Compound & Symmetry & System & Method & Result \\
\hline
InGa2AlAs4 & Amm2 & -3% uniaxial strain along [100], other dimensions held & HSE06 & calculated band gap 1.09 eV \\
Sr2Mn2OTe2F2 & I4/mmm & -1% uniaxial strain along [110] & PBEsol & calculated band gap 0.00 eV \\
CsNaHgTe2 & I-4m2 & - & HSE06 & minimum optical phonon frequency ω_min at the Γ point (imaginary modes negative) 37.69 cm-1 \\
Ba3CaTe4 & Cmmm & - & r2SCAN & a 9.768 Å; b lattice parameter 13.81 Å; lattice parameter c 4.883 Å; D_calc 4.853 g/cc; mean nearest-neighbour distance 3.395 Å; min. Ca–1NN distance 3.332 Å \\